Calculated properties

- Cs2BaTe2 (P-3m1), element: Ba: r2SCAN+rVV10, harmonic frequency of the lowest-lying optic mode at the Brillouin-zone centre from r2SCAN with van der Waals interactions (negative when imaginary) 48 cm^-1, max. phonon frequency at q = 0 (r2SCAN, without NAC) 94 cm^-1, min. cell-doubling phonon freq. (r2SCAN, imaginary as negative) 23 cm^-1, frequency of the leading phonon instability in r²SCAN (negative, 0 if no mode is unstable) 0 cm^-1, maximum phonon wavenumber at the r2SCAN level 123 cm^-1, average phonon frequency (r2SCAN) 67 cm^-1
- CsBi2F7 (R-3m): HSE06 calculated minimum direct band gap 5.91 eV
- Ba3B2Se6 (C2/c, #15): r2SCAN+rVV10 crystal density 4.87 g cm⁻³, crystal binding energy relative to isolated atoms 4.63 eV/atom
- WBeB (P-6m2): r2SCAN calculated band gap 0.00 eV
- Li3IrPd2 (P-6m2), pair: Ir Pd: PET-MAD scaled to r2SCAN, in a cluster expansion on structures that the potential relaxed and DFT didn't order–disorder transition temperature from an MLIP-based cluster expansion scaled to DFT 538 K, temperature of complete disorder from a cluster expansion fitted to a machine-learned potential and scaled to DFT 591 K, antisite defect fraction xAS(1000 K) from a DFT-scaled MLFF cluster expansion 66.7 %, ordering energy from an MLIP-based cluster expansion, scaled to DFT 23 meV atom⁻¹
- MoZn9 (R3m): r2SCAN heat of formation 0.04 eV/atom
- CsWAsO6 (P4122, #91): r2SCAN crystal density 6.61 g cm⁻³, signed distance to the hull of all other phases (positive above) 11 meV atom⁻¹, crystal binding energy relative to isolated atoms 5.15 eV/atom
- RhTeBr (C2/m): r2SCAN+rVV10, averaged at 300 K direction-averaged hole mass 1.27 m₀
- LuReB4 (Cmmm): PBEsol magnetic moment per atom 0.00 μB/atom
- copper molybdenum fluoride (CuMoF6) (P-1, #2): r2SCAN+U crystal density 4.41 g cm⁻³, signed distance to the hull of all other phases (positive above) -25 meV atom⁻¹
- ordered Cs0.5K2Li0.5Sb (P63/mmc, #194), gap: G0W0, wavelength: 589, thickness: 50: r2SCAN+rVV10 with independent particles and G0W0's gap, at long wavelengths static refractive index in the independent-particle approximation 2.33, static birefringence Δn (IPA) 0.117
- intermetallic YPdIn (P-62m, #189): r2SCAN volume 21.8 A^3/atom